DFT results

When triclinic HgZnBa₄AsP₃ (P1, #1) is calculated with r2SCAN0 (remark: doubtful: it includes the strain energy of another functional's geometry), the formation energy referenced to the P1 phases of Ba₄Hg₂AsP₃ and Ba₄Zn₂AsP₃ is 8.962 meV atom⁻¹.